DFT results

| formula | symmetry | system | functional | density of states N(E) averaged over approximately EF ± 0.4 eV [states/eV per atom] |
|---|---|---|---|---|
| trigonal W₂NbC₂N | P3m1, No. 156 | S substitutional on N, substituted fraction x = 1/4 | GGA-PBE | 0.169 |
| cubic Sn₇Ge | P4̄3m, No. 215 | P substitutional on Ge, substituted fraction x = 1/4 | GGA-PBE | 0.156 |